Calculated properties

The etch step *RuO2F + *F → RuO2F2(g) (the Ru is an adatom, and takes F from the terrace) on Ru(10$\bar{1}$0) at a terrace loading of 1.1 F/nm² (0.92 nm² surface cell) was studied in r²SCAN+rVV10 (remark: r2SCAN+rVV10's magnetism here may be an artefact), where its Bader charge of the reacting F atom in the activated complex equals -0.66 e.

Within r²SCAN+rVV10, the ligand transfer F* + SiCl3(CH3) → Cl* + SiFCl2(CH3), which hands Cl to a top Si atom (originally bonded to 3 N and 1 F) on β-Si3N4(0001) with 6.0 F and 6.0 NH per nm² (1.50 nm² cell) is found to have a Bader charge of the reacting F atom in the activated complex of -0.91 e and a Bader charge of the reacting Cl atom in the activated complex of -0.72 e.